DFT results

We ran r2SCAN+rVV10 on cubic In5 La3 S12 [Ia-3d, No. 230] and found that its n-type DOS effective mass is 0.29 mₑ, its Nc at 300 K is 4e+18 cm⁻³, its energy of the next conduction band above the lowest one is 0.13 eV, its hole effective mass is 3.3 mₑ, its density of states effective mass of holes is 6.3 mₑ and its effective density of states for holes at T = 300 K is 4e+20 cm⁻³.
We ran DFT-r2SCAN on cubic Ac1 K4 Np3 O12 [Im-3m, No. 229] and found that its n-type DOS effective mass is 5.0 mₑ, its Nc at 300 K is 2.8e+20 cm⁻³, its energy difference from the first conduction band to the next with the same spin is 0.00 eV, its hole effective mass is 11 mₑ, its density of states effective mass of holes is 6.7 mₑ and its effective density of states for holes at T = 300 K is 4.3e+20 cm⁻³.
We ran r2SCAN+rVV10 on orthorhombic Ba1 In2 Se2 Te2 [Cccm, No. 66] and found that its n-type DOS effective mass is 0.66 mₑ, its Nc at 300 K is 1.3e+19 cm⁻³, its energy of the next conduction band above the lowest one is 0.64 eV, its hole effective mass is 0.88 mₑ, its density of states effective mass of holes is 1.8 mₑ and its effective density of states for holes at T = 300 K is 5.8e+19 cm⁻³.
We ran r2SCAN+rVV10 on triclinic (NH3OH)C3H2O2N9 [P1, No. 1] and found that its n-type DOS effective mass is 7.3 mₑ, its Nc at 300 K is 5e+20 cm⁻³, its energy of the next conduction band above the lowest one is 1.52 eV, its hole effective mass is 2.2 mₑ, its density of states effective mass of holes is 2.4 mₑ and its effective density of states for holes at T = 300 K is 9.3e+19 cm⁻³.
We ran r2SCAN+U on tetragonal Gd2 Ni2 O5 [P4/mmm, No. 123] and found that its n-type DOS effective mass is 0.88 mₑ, its Nc at 300 K is 2.1e+19 cm⁻³, its energy difference from the first conduction band to the next with the same spin is 0.61 eV, its hole effective mass is 1.0 mₑ, its density of states effective mass of holes is 4.5 mₑ and its effective density of states for holes at T = 300 K is 2.4e+20 cm⁻³.
We ran r2SCAN+rVV10 on tetragonal Cd1 Cl5 Cs1 Rb2 [I4/mcm, No. 140] and found that its n-type DOS effective mass is 0.55 mₑ, its Nc at 300 K is 1e+19 cm⁻³, its energy of the next conduction band above the lowest one is 0.95 eV, its hole effective mass is 6.6 mₑ, its density of states effective mass of holes is 7.8 mₑ and its effective density of states for holes at T = 300 K is 5.4e+20 cm⁻³.
We ran r2SCAN+rVV10 on monoclinic Cs5 F3 H2 [C2/m, No. 12] and found that its n-type DOS effective mass is 1.1 mₑ, its Nc at 300 K is 2.8e+19 cm⁻³, its energy of the next conduction band above the lowest one is 0.25 eV, its hole effective mass is 5.5 mₑ, its density of states effective mass of holes is 7.3 mₑ and its effective density of states for holes at T = 300 K is 4.9e+20 cm⁻³.
When monoclinic Br3 K1 Li1 Tl1 [P21/m, No. 11] is calculated with r2SCAN+rVV10, the n-type DOS effective mass is 1.4 mₑ, the Nc at 300 K is 4.2e+19 cm⁻³, the energy of the next conduction band above the lowest one is 0.57 eV, the hole effective mass is 9.0 mₑ, the density of states effective mass of holes is 11 mₑ and the effective density of states for holes at T = 300 K is 9.4e+20 cm⁻³.
We ran DFT-r2SCAN on cubic Ba3 O12 Pu4 [Im-3, No. 204] and found that its n-type DOS effective mass is 25 mₑ, its Nc at 300 K is 3.1e+21 cm⁻³, its energy difference from the first conduction band to the next with the same spin is 0.30 eV, its hole effective mass is 27 mₑ, its density of states effective mass of holes is 16 mₑ and its effective density of states for holes at T = 300 K is 1.6e+21 cm⁻³.
When orthorhombic As4 Cd2 Sn1 [Pnma, No. 62] is calculated with r2SCAN+rVV10, the n-type DOS effective mass is 0.32 mₑ, the Nc at 300 K is 4.5e+18 cm⁻³, the energy of the next conduction band above the lowest one is 0.31 eV, the hole effective mass is 0.38 mₑ, the density of states effective mass of holes is 1.1 mₑ and the effective density of states for holes at T = 300 K is 3.1e+19 cm⁻³.
When monoclinic Br1 H2 O6 Rb1 Se2 Zn1 [P2/c, No. 13] is calculated with DFT-r2SCAN, the n-type DOS effective mass is 1.3 mₑ, the Nc at 300 K is 3.7e+19 cm⁻³, the energy of the next conduction band above the lowest one is 0.04 eV, the hole effective mass is 2.9 mₑ, the density of states effective mass of holes is 3.3 mₑ and the effective density of states for holes at T = 300 K is 1.5e+20 cm⁻³.
We ran r2SCAN+rVV10 on CrW2Se2S4 [R3m] and found that its n-type DOS effective mass is 3.7 mₑ, its Nc at 300 K is 1.8e+20 cm⁻³, its energy difference from the first conduction band to the next with the same spin is 0.00 eV, its hole effective mass is 0.85 mₑ, its density of states effective mass of holes is 0.79 mₑ and its effective density of states for holes at T = 300 K is 1.8e+19 cm⁻³.
When monoclinic Cs1 F3 K1 [P21/m, No. 11] is calculated with DFT-r2SCAN, the n-type DOS effective mass is 25 mₑ, the Nc at 300 K is 3.1e+21 cm⁻³, the energy difference from the first conduction band to the next with the same spin is 0.00 eV, the hole effective mass is 35 mₑ, the density of states effective mass of holes is 20 mₑ and the effective density of states for holes at T = 300 K is 2.3e+21 cm⁻³.
We ran DFT-r2SCAN on orthorhombic Hg1 Mg3 O4 [Cmmm, No. 65] and found that its n-type DOS effective mass is 0.27 mₑ, its Nc at 300 K is 3.5e+18 cm⁻³, its energy of the next conduction band above the lowest one is 4.51 eV, its hole effective mass is 1.1 mₑ, its density of states effective mass of holes is 4.0 mₑ and its effective density of states for holes at T = 300 K is 2e+20 cm⁻³.
We ran r2SCAN+rVV10 on tetragonal As3 F1 Sr5 [I4/mcm, No. 140] and found that its n-type DOS effective mass is 0.25 mₑ, its Nc at 300 K is 3.2e+18 cm⁻³, its energy of the next conduction band above the lowest one is 0.38 eV, its hole effective mass is 0.63 mₑ, its density of states effective mass of holes is 1.2 mₑ and its effective density of states for holes at T = 300 K is 3.2e+19 cm⁻³.
We ran r2SCAN+rVV10 on rhombohedral I2 S1 Sr2 [R-3m, No. 166] and found that its n-type DOS effective mass is 3.2 mₑ, its Nc at 300 K is 1.4e+20 cm⁻³, its energy of the next conduction band above the lowest one is 1.67 eV, its hole effective mass is 1.3 mₑ, its density of states effective mass of holes is 1.8 mₑ and its effective density of states for holes at T = 300 K is 5.9e+19 cm⁻³.
When tetragonal Cl4 Cs2 I2 Pu1 [I4/mmm, No. 139] is calculated with r2SCAN+rVV10, the n-type DOS effective mass is 7.2 mₑ, the Nc at 300 K is 4.9e+20 cm⁻³, the energy difference from the first conduction band to the next with the same spin is 0.11 eV, the density of states effective mass of holes is 24 mₑ, the effective density of states for holes at T = 300 K is 2.9e+21 cm⁻³ and the E(VB) − E(VB−1) in the spin channel of the valence-band maximum is 0.39 eV.
We ran DFT-r2SCAN on monoclinic Ba1 O6 Ti2 Zn1 [C2/c, No. 15] and found that its n-type DOS effective mass is 6.7 mₑ, its Nc at 300 K is 4.4e+20 cm⁻³, its energy of the next conduction band above the lowest one is 0.28 eV, its hole effective mass is 2.6 mₑ, its density of states effective mass of holes is 3.1 mₑ and its effective density of states for holes at T = 300 K is 1.4e+20 cm⁻³.
We ran DFT-r2SCAN on rhombohedral B2 K2 O6 Th1 [R-3m, No. 166] and found that its n-type DOS effective mass is 0.55 mₑ, its Nc at 300 K is 1e+19 cm⁻³, its energy of the next conduction band above the lowest one is 0.45 eV, its hole effective mass is 2.7 mₑ, its density of states effective mass of holes is 3.4 mₑ and its effective density of states for holes at T = 300 K is 1.6e+20 cm⁻³.
When C11H24BrNO2 [P-1] is calculated with r2SCAN+rVV10, the n-type DOS effective mass is 7.5 mₑ, the Nc at 300 K is 5.1e+20 cm⁻³, the energy of the next conduction band above the lowest one is 0.07 eV, the density of states effective mass of holes is 19 mₑ, the effective density of states for holes at T = 300 K is 2.1e+21 cm⁻³ and the energy separation between the two highest valence bands is 0.00 eV.
When triclinic C5H6N2O2S [P-1, No. 2] is calculated with r2SCAN+rVV10, the n-type DOS effective mass is 7.0 mₑ, the Nc at 300 K is 4.6e+20 cm⁻³, the energy of the next conduction band above the lowest one is 0.11 eV, the hole effective mass is 6.1 mₑ, the density of states effective mass of holes is 8.8 mₑ and the effective density of states for holes at T = 300 K is 6.6e+20 cm⁻³.
When NH4NiWSe4 [P1] is calculated with r2SCAN+rVV10, the n-type DOS effective mass is 5.1 mₑ, the Nc at 300 K is 2.9e+20 cm⁻³, the energy difference from the first conduction band to the next with the same spin is 0.71 eV, the hole effective mass is 2.0 mₑ, the density of states effective mass of holes is 3.3 mₑ and the effective density of states for holes at T = 300 K is 1.5e+20 cm⁻³.
When monoclinic Br4 Cs1 Ga1 Zn1 [P21/m, No. 11] is calculated with r2SCAN+rVV10, the n-type DOS effective mass is 2.0 mₑ, the Nc at 300 K is 7e+19 cm⁻³, the energy of the next conduction band above the lowest one is 0.01 eV, the hole effective mass is 1.2 mₑ, the density of states effective mass of holes is 1.9 mₑ and the effective density of states for holes at T = 300 K is 6.7e+19 cm⁻³.
We ran r2SCAN+rVV10 on MgCd3Br8 [R-3m] and found that its n-type DOS effective mass is 0.31 mₑ, its Nc at 300 K is 4.2e+18 cm⁻³, its energy of the next conduction band above the lowest one is 0.32 eV, its hole effective mass is 2.7 mₑ, its density of states effective mass of holes is 11 mₑ and its effective density of states for holes at T = 300 K is 9.6e+20 cm⁻³.